First-principles data

hexagonal TiS(11-20) surface (No. 187), 8.1 Å slab by GGA-PBEsol → ⟨d_NN⟩ 2.407 Å, extent of the slab's atomic coordinates along the surface normal 6.765 Å, shortest interatomic distance d_min 2.382 Å
zinc-blende CdS(110) surface (No. 216), 12.6 Å slab by GGA-PBE → ⟨d_NN⟩ 2.523 Å, extent of the slab's atomic coordinates along the surface normal 10.81 Å, shortest interatomic distance d_min 2.487 Å
Sn2Si3C4Ge (P3m1), (11-20) surface, 3.4 Å film by GGA-PBE → ⟨d_NN⟩ 1.929 Å, extent of the slab's atomic coordinates along the surface normal 3.107 Å, shortest interatomic distance d_min 1.769 Å
AlN (F-43m), (110) surface, 9.2 Å film by DFT-LDA → ⟨d_NN⟩ 1.831 Å, extent of the slab's atomic coordinates along the surface normal 7.638 Å, shortest interatomic distance d_min 1.772 Å